DFT results

| formula | space group | method | remark | result |
|---|---|---|---|---|
| Ag2 Pd3 Pt1 | P21/m | r2SCAN | - | DOS near EF (about ±0.4 eV) 0.907 states/eV per atom |
| PdAgSn4 | P4/mmm | PBEsol | without LO-TO splitting | highest-frequency Γ mode without LO–TO splitting 154 cm^-1 |